[rev-vdW-DF2] reaction RhCl(PF3)2* + Al* → Rh(PF3)2* + AlCl* on Rh(111) precovered with 11.4 Al per nm², A = 1.57 nm² (remark: this method missed its lab check on clean surfaces' barriers; the surface itself rearranges; the layer rearranges into a lower form than its reference; an adsorbed state may be short-lived; it may split as it lands; the layer has a lower arrangement that the search missed; the layer rearranges into a higher form than its reference, and a lower one may exist; the search may have missed a lower arrangement of the layer; no saddle, as the path falls straight to the products): top of the proposed energy profile, referenced to the individually adsorbed reactants = 0.17 eV